Calculated properties

According to r2SCAN meta-GGA, trigonal NaLiMgS2 (P3m1) has an electron effective mass m* of 0.30 m_e. At the AM05 level, cubic ZrAgCu4 (F-43m) shows a volume per atom of 13.7 Å³ per atom. At the DFT (PBEsol) level, Sn5Pb4Si3 (P3m1) shows an incompressibility of 42 GPa. According to r2SCANh, orthorhombic Na3NbS2Se2 (Fmm2) has a calculated bandgap energy of 2.39 eV. According to LAK, LaAuZn2Sn (I4mm) (on the lattice of SrAuZn2Sn) has an average DOS within approximately ±0.2 eV of the Fermi level of 0.389 states/eV per atom. At the r2SCAN meta-GGA level, Sc2CrAuC (P4/mmm) (at 4 GPa) shows a unit-cell parameter a of 4.520 angstrom, a c of 3.830 angstrom, a theoretical density of 7.449 g/cm3, a mean nearest-neighbour distance of 2.262 angstrom and a mean distance between the chromium site and the 2 closest atoms of 1.915 angstrom. At the rVV10 level, orthorhombic V2HfWS8 (Pmm2) shows an incompressibility of 50 GPa. According to r2SCAN+D3(BJ), trigonal ordered In0.25Ga0.75Te0.75S0.25 (P3m1) (at 1 GPa) has a ΔV/V of -3.471 %. According to r2SCAN+D3(BJ)-ATM, Sc2AsTe (P63/mmc) (-2% biaxial strain in the (0001) plane) has a volume per atom of 22.0 Å³ per atom. According to DFT (PBEsol), monoclinic ordered HfTe0.5Se0.5 (Pc) has a Hill shear modulus of 63.47 GPa, an E_Hill of 162.7 GPa, a Γ-point frequency of the computational cell's topmost phonon branch of 226.0 cm^-1, an enthalpy of mixing ΔH_mix from the I41md end members HfSe and HfTe of 61.61 meV per atom, a Voigt-Reuss-Hill Poisson ratio ν_VRH of 0.282 and a speed of sound (longitudinal, polycrystalline) of 4.321 km s⁻¹. At the r2SCAN meta-GGA level, tetragonal K2CdSiTe4 (I-42m) (+2.4% shear strain between [110] and [001]) shows a lowest zone-centre optic mode frequency (negative when imaginary) of 45.29 cm^-1, an average ε_∞ of 6.029 and an orientationally averaged refractive index in the long-wavelength limit of 2.455. At the r2SCAN meta-GGA level, monoclinic ordered Mg0.5Hg0.5Se (C2/m) shows a volume per atom of 25.3 Å³ per atom. At the r2SCAN meta-GGA level, zinc-blende Si0.5Ge0.5 (+3.6% uniaxial strain along [001], other dimensions held) shows a calculated bandgap energy of 0.62 eV. As measured, Si0.5Ge0.5 (alloy, amorphous) has an optical gap of 1.43 eV (film, hydrogenated a-Si,Ge:H, about 50 at.% Ge, magnetron sputtered, Tauc plot). At the HSE06 hybrid DFT level, trigonal NbTi3Sb2P2 (P3m1) shows a ΔH_f of -0.95 eV per atom. According to PBEsol+SOC, hexagonal Fe3PbSn2 (P6/mmm) (remark: not the ground state) has a net spin moment of 0.93 Bohr magnetons per atom. At the HSE06 hybrid DFT level, trigonal SrAu2AgZn2 (P-3m1) (remark: doubtful: it includes the strain energy of another functional's geometry) shows a ΔH_f of -0.41 eV per atom.